Q: What does r2SCAN on r2SCAN+rVV10 geometries give for an In atom (bonded to 2 C, and to O of the surface) of intact adsorbed InMe3 on pristine am-Al2O3 surface (adsorbed at an areal density of 0.90/nm²) (remark: one small patch, and a learned potential made the glass; partly dissociated, with a bond stretched by over 18%; at best metastable, as a reacted form is lower)?
A: The Bader charge of In (ground state) is 1.32 e, the Bader charge of In (with the core hole, counting its charge) is 1.71 e and the adsorbate's gain of Bader electrons with the core hole (which overstates the charge transfer) is 0.15.

Q: What does r2SCAN on r2SCAN+rVV10 geometries give for an In atom (in ClHInO; bonded to O and Cl, and to 3 O of the surface) of the adsorbed product of the step O-InCl2* + H2O → O-InCl(OH)* + HCl (earlier: InCl3 monomer binds at O-H and loses Cl as HCl) on amorphous InGaZnO4 with 6.9 OH per nm² (coverage 0.86 per nm²) (remark: one small patch, and a learned potential made the glass; the surface is metastable, as it has a lower form; the product may have lower forms)?
A: The Bader charge of In (ground state) is 1.86 e, the Bader charge of In (with the core hole, counting its charge) is 2.26 e and the adsorbate's gain of Bader electrons with the core hole (which overstates the charge transfer) is 0.38.

Q: What does DFT-r2SCAN give for In on Cd's site next to Na on Cd's site in zinc-blende CdTe in F-43m (charge 0, atom: In with 4 Te at 2.78 to 2.84 Å, part of the defect)?
A: The Bader charge of In (ground state) is 0.84 e.

Q: What does DFT-r2SCAN give for In migration by the vacancy mechanism in TiAlN2 in I41/amd (an ordered alloy, on N's site, paired with a vacancy of N)?
A: The Bader charge of In (at the transition state) is -1.18 e, the magnetic moment of In (at the transition state) is 0 μB, the relaxation volume (at the transition state) is 28.1 Å³, the shortest In-N distance (at the transition state) is 2.16 Å, the shortest In-Al distance (at the transition state) is 2.33 Å and the shortest In-Ti distance (at the transition state) is 2.38 Å.

Q: What does DFT-r2SCAN give for In interstitial in a-Mo2C (starting positions at the largest voids, after relaxation, mean over sites) (remark: a learned potential made the glass)?
A: The Bader charge of In (at the easiest hop's saddle) is 0.07 e, the Bader volume of In (at the easiest hop's saddle) is 17.1 Å³, the magnetic moment of In (at the easiest hop's saddle) is 0 μB and the distance from In to its nearest atom (at the easiest hop's saddle) is 2.54 Å.

Task: estimate the r2SCAN+rVV10 result for In on free-standing 1L h-BN with a V_B under +6% biaxial strain (tensile) (relaxed adsorption geometry).
Answer: Bader charge of In 1.61 e, Hirshfeld moment of In 0.00 μB, net spin moment 0.0 μB and shortest In-N distance 1.95 Å